one K atom on a free-standing 1H-WS2 sheet with an O impurity on one S site of the upper surface, at the transition state for passing through / r2SCAN+rVV10 / distance of closest approach between K and S atoms 2.56 angstrom / E_def(sheet) 8.43 eV